amorphous Ta3N5, reaction Ta-N + HBr → Ta-Br + H-N of one molecule with one Ta-N bond, at one 1.9 Å bond picked for a low transition state, with the attacked Ta bonded to 6 N, and the leaving N to 2 Ta at an angle of 145° to the bond by r2SCAN+rVV10 (remark: this method missed its lab check on reaction energies; a learned potential made the glass; other bonds change too; the search is unsure in glasses with a metal; the molecule splits at another bond first; the attacked bond doesn't fully break) => free energy change of the reaction at 25 °C with every gaseous species at 1 bar 0.61 eV, free energy change of the reaction at 400 °C with every gaseous species at 1 bar 1.25 eV, free energy change of the reaction at 900 °C with every gaseous species at 1 bar 2.07 eV
HfF4(-111), reaction HfH3* + F* + H2(g) → HfH4* + HF(g) at a top Hf atom (originally bonded to 6 F), 1.78 nm² cell by ωB97M-V//r2SCAN+rVV10 (remark: not checked against measurements) => ΔE_uptake of the ligand 2.18 eV
solid Ga(C8H7F3NO2)3 (C8H7F3NO2 has SMILES Cc1nc(C=C([O-])C(F)(F)F)oc1C), molecular crystal, space group Pbca, 8 formula units per primitive cell, hypothetical packing copied from the Al analogue by PBE0-D4//rev-vdW-DF2 (remark: the same calculation in rev-vdW-DF2 missed its lab check on differences between like compounds) => energy of sublimation in the static-lattice approximation 138.5 kJ/mol, enthalpy of sublimation at 298 K, estimated as the static sublimation energy minus 2RT 133.5 kJ/mol, ΔE_disp (D4 part of the static sublimation energy) 150.4 kJ/mol
α-cristobalite SiO2(101) surface with 4.9 single silanol groups per nm², O atom (in C5O5W; bonded to C; 4.8 Å above the adsorbate-free surface's top heavy atom) of the adsorbed product of the step W(CO)6 → W(CO)5* + CO, 0.61 nm⁻² coverage by HSE06 ΔSCF on r2SCAN+rVV10 geometries (remark: its lab check passed, but had no case like this; the product may have lower forms) => O 1s binding energy (referenced to the vacuum level of the adsorbate-free surface, calibrated to one measured line) 537.86 eV, O 1s core-level shift with respect to the substrate line -0.09 eV
single Ta atom adsorbed on Al(100) by transition-state theory on r2SCAN+rVV10 (remark: this method missed its lab check on barriers; a lower site may have been missed; the adatom is metastable, as it's lower once it enters or rearranges the surface; the prefactor is assumed, and may be tenfold off; only a scale, as the barrier is under 3 kT) => atomic exchange rate per path, adatom with surface atom, at 400 °C 1.1e+12 s⁻¹
gaseous MoI5, name: molybdenum pentaiodide by binary-encounter-Bethe (BEB) theory on G0W0 levels//ωB97X-D3(BJ) (remark: not checked against measurements) => ionization rate constant K_iz for Maxwellian electrons at T_e = 2 eV 2.5e-15 m³/s, ionization rate constant K_iz for Maxwellian electrons at T_e = 3 eV 1.6e-14 m³/s, ionization rate constant K_iz for Maxwellian electrons at T_e = 5 eV 8.2e-14 m³/s, ionization rate constant K_iz for Maxwellian electrons at T_e = 10 eV 3.3e-13 m³/s
W2C (space group P-31m), Li on W's site, rich limits set by the pure elements or spontaneous vacancies, ignoring other compounds by RPBE on r2SCAN geometries (remark: not checked against measurements) => heat of solution of bulk lithium at the W-rich limit -0.16 eV, heat of solution of bulk lithium at the C-rich limit -0.21 eV
O-site F in amorphous In-Zn mixed oxide ([In]:[Zn] = 2:1), O site, d(O–In) = 2.11, 2.14, 2.16 Å and d(O–Zn) = 2.39 Å in the defect-free cell by HISS (remark: a learned potential made the glass; not checked against measurements; one site in one model) => Fermi level, counted upwards from the conduction band minimum, at which the ion takes two electrons and parts into a neutral O vacancy and a distant ion (charge +1) 1.17 eV
zinc-blende InP (space group F-43m), C on P's site next to O on P's site, charge 0, atom: In with 1 C at 2.18 Å and 2 P at 2.55 to 2.56 Å, 2.2 Å from the defect by HSE06 ΔSCF on r2SCAN geometries (remark: such values missed their lab check, which had only other elements; one k-point can split like atoms by about 0.3 eV) => In 3d BE shift vs. pristine crystal 0.34 eV
gaseous ZrC10H27N3Si in the saturated vapor over solid Zr2(C6H15NSi)2(NMe2)4 (C6H15NSi has SMILES CC[Si]([N-2])(CC)CC), molecular solid in P21/c, primitive cell of 2 formula units, assumed to pack like the corresponding titanium compound by r2SCAN-D4//rev-vdW-DF2 (remark: the same calculation in rev-vdW-DF2 missed its lab check on differences between like compounds; melting and decomposition are ignored; this method overstates metal-organics' vapor pressures, on average over tenfold) => gas-phase mole fraction at the 1 Torr saturation temperature 3.7e-24
α-Al2O3(0001) (hydroxylated, bridging OH: 15.3 nm⁻²), band of the C-C stretch of CH3 bonded to C (mixed with the C-C stretch of C bonded to three C and Ru; skeletal bend at Ru bonded to six C and O; the lower in wavenumber of 2 such; one mode per cell) at the reacting site after the step Ru(dmbd)(CO)3 → Ru(dmbd)(CO)2* + CO (dmbd = 2,3-dimethylbutadiene), 1.4 nm² per periodic cell by rev-vdW-DF2 (remark: not checked against measurements; the product may have lower forms) => absolute IR intensity A per cell (E-field perpendicular to the surface) 1.1 km/mol
HfAl3 (space group I4/mmm), free-standing 3.05 nm thick (112) film, Al3Ti-type (D0₂₂), 13 atomic layers, at 300 K, current direction [11-1] by r2SCAN (remark: not checked against measurements) => width-normalised ballistic conductance for a chemical potential shift of -0.2 eV 15.0 G₀/nm, width-normalised ballistic conductance for a chemical potential shift of -0.1 eV 13.6 G₀/nm, width-normalised ballistic conductance for a chemical potential shift of +0.1 eV 12.9 G₀/nm, width-normalised ballistic conductance for a chemical potential shift of +0.2 eV 11.7 G₀/nm